Calculated properties

A Ga atom (bonded to 5 O at 1.82 to 2.26 Å) in amorphous In-Ga mixed oxide with a molar In-to-Ga ratio of 1:5 (quenched structure 7, no defects) was studied in HSE06 on r2SCAN geometries (remark: such values missed their lab check; a learned potential made the glass), where its gallium-71 quadrupolar coupling C_Q equals 29.8 MHz. A Ga atom (neighbours O at 1.79, 1.79, 1.88 and 1.95 Å; nearest metal Ga at 2.62 Å; 2.44 Å from the defect) at an O vacancy (charge +2; the missing O was bonded to 2 Ga and 1 Zn; nearest metals Zn at 2.1 Å, Ga at 2.4 Å, Ga at 2.6 Å, Ga at 2.9 Å and Ga at 3.2 Å) in amorphous Ga-Zn mixed oxide with a molar Ga-to-Zn ratio of 5:1 was studied in LAK on r2SCAN geometries (remark: such values missed their lab check; a learned potential made the glass), where its gallium-71 quadrupolar coupling C_Q equals 31.0 MHz and its asymmetry parameter η of the electric field gradient tensor equals 0.51.